- zinc-blende ZnS(110), with one H2S for each top Zn, a third of them split into SH and H, surface S atom (bonded to 3 Zn, and to Zn of the adsorbate; 2.0 Å below the adsorbate-free surface's top heavy atom) beside the adsorbed product of the step S-H* + ZnEt2 → S-ZnEt* + C2H6, coverage 0.82 per nm²: r2SCAN+rVV10 (remark: the surface is metastable, as it has a lower form; the product may have lower forms) minimum bond distance r_min(S–Zn) 2.30 Å, largest bond length d(S–Zn) 2.31 Å, interatomic distance of the S-Zn bond (substrate to adsorbate) 2.39 Å